* monoclinic MgGe$_2$O$_5$ in C2/c, Sb$_{\mathrm{Ge}}$ defect (4-fold site), 1 out of 8: LDA computed widest gap near the Fermi level 1.266 eV, computed gap between filled and empty levels 0.000 eV
* monoclinic Sn$_4$Ge$_4$S$_3$Se$_5$ in Pm, Te$_{\mathrm{S}}$ defect (site 2 of 3), 1 out of 6: HSE06 computed widest gap near the Fermi level 1.253 eV, computed gap between filled and empty levels 1.253 eV
* monoclinic MgTi$_5$N$_6$ in C2/m: r²SCAN density of states within about 0.4 eV of the Fermi level 0.309 states/eV per atom
* orthorhombic RuBiO$_4$ in Cmcm: MGGAC density of states within about 0.4 eV of the Fermi level 0.365 states/eV per atom, spin polarisation near the Fermi level 46.16 %, largest spin moment on one atom 0.850 μB
* rhombohedral MnPdS$_2$ in R$\bar{3}$m, (10$\bar{1}$0)-oriented surface, slab thickness = 3.6 Å: vdW-DF-C09 work function 5.15 eV
* AlB2-type HfB2 in P6/mmm, Al substituting for Hf, 12.5% Al: r²SCAN density of states within about 0.4 eV of the Fermi level 0.086 states/eV per atom
* monoclinic ScSbSe$_3$ in P2$_1$/m, freestanding sheet, 2-layer-thick film: r2SCAN+D3(BJ) cleavage energy 0.31 J/m²
* rhombohedral Co$_2$AgSn$_4$ in R$\bar{3}$m, (0001)-oriented surface, slab thickness = 9.0 Å: GGA-PBEsol (remark: doubtful) density of states within about 0.2 eV of the Fermi level 0.615 states/eV per atom